With r²SCAN, we obtain for orthorhombic Sc₂Pd₂Al [Immm] a states at the Fermi level of 0.61 per eV per atom. Calculations on cubic Cs₄CaCd₃Cl₁₂ [Im-3m] with HSE yield a calculated band gap of 4.10 eV. Calculations on tetragonal SrSnCl₄ [I-4m2] with r²SCAN+rVV10 yield a mean electron mass of 0.49 m_e. With r²SCAN+rVV10 shifted to the HSE06 gap, we obtain for alpha-potassium tetrabromozincate an onset of direct absorption at 1 per μm of 5.03 eV, a calculated onset above band gap of 0.07 eV, an onset of direct absorption at 10 per μm of 5.77 eV, a direct absorption at 589 nm of 0.00 per μm and an efficiency of an ideal solar cell 0.5 μm thick by direct absorption of 0.0 %. With r²SCAN+U, we obtain for cubic Bi₄Mn₆O₁₉ [I23] a states at the Fermi level per eV per atom of its element (Bi 6s) of 0.28, a states at the Fermi level per eV per atom of its element (Bi 6p) of 0.029, a states at the Fermi level per eV per atom of its element (Mn 3d) of 0.21 and a states at the Fermi level per eV per atom of its element (O 2p) of 0.40. Calculations on tetragonal Na₂SrCeF₈ [I-4m2] with r²SCAN yield a field gradient Vzz (Sr) of -1.68 ×10²¹ V/m², a field gradient's asymmetry (Sr) of 0.00, a quadrupole coupling size (Sr) of 12.4 MHz, a highest NQR line (Sr) of 2.06 MHz, a field gradient Vzz (Ce) of 0.11 ×10²¹ V/m² and a field gradient's asymmetry (Ce) of 0.00. With r²SCAN, we obtain for trigonal In₃SCl₇ [P3m1] a r2SCAN gap without the coupling of 3.31 eV. With r²SCAN, we obtain for orthorhombic Pr₄Ni₇In₈ [Cmmm] (remark: 4f levels left out) a calculated band gap of 0.00 eV.